DFT results

Calculations on the gas-phase reaction SiCl3OH → SiCl2OH + Cl with a collision-limit estimate on ωB97M(2)//PBE0-D3(BJ) with Lindemann falloff (remark: not checked against measurements) yield a common logarithm of an upper bound to k in s⁻¹ at 300 °C, N2 bath gas at 100 Pa of -25.3.